First-principles data

Q: What does r2SCAN give for BaRu2Sb2 (I4/mmm, no. 139)?
A: The elastic shear modulus is 35 GPa and the tensile modulus is 88 GPa.

Q: What does r2SCAN+rVV10 give for Cs3Au3Sb2 (R-3m, no. 166)?
A: The elastic shear modulus is 8 GPa and the tensile modulus is 20 GPa.

Q: What does r2SCAN give for KMgAlF6 (F-43m, no. 216)?
A: The elastic shear modulus is 58 GPa and the tensile modulus is 144 GPa.

Q: What does r2SCAN give for MnMo2N3 (P63/mcm, no. 193)?
A: The elastic shear modulus is 129 GPa and the tensile modulus is 335 GPa.

Task: estimate the r2SCAN result for RhIr3Ge2Si2 (Pm, no. 6).
Answer: elastic shear modulus 71 GPa and tensile modulus 190 GPa

Q: What does r2SCAN give for BaLu3ZrN5 (R3m, no. 160)?
A: The elastic shear modulus is 98 GPa and the tensile modulus is 243 GPa.

Q: What does PBE give for YNi5 (F-43m, no. 216)?
A: The elastic shear modulus is 54 GPa and the tensile modulus is 144 GPa.

Task: estimate the r2SCAN+rVV10 result for Rb2PtSe2 (Cmc21, no. 36).
Answer: elastic shear modulus 11 GPa and tensile modulus 29 GPa

Task: estimate the r2SCAN result for monoclinic V6C5 (C2/m, no. 12).
Answer: elastic shear modulus 185 GPa and tensile modulus 444 GPa

Q: What does r2SCAN give for ReCoIr4 (Amm2, no. 38)?
A: The elastic shear modulus is 164.6 GPa and the tensile modulus is 427 GPa.

Task: estimate the r2SCAN result for Ba6Pr2Ga4O15 (Cmc21, no. 36) (without spin polarization).
Answer: elastic shear modulus 45.7 GPa and tensile modulus 118 GPa

In experiments on CaZrO3 (Pnma), the Young's modulus is 180 GPa (ceramic).
Task: estimate the r2SCAN result for orthorhombic CaZrO3 (Pnma).
Answer: elastic shear modulus 94 GPa and tensile modulus 236 GPa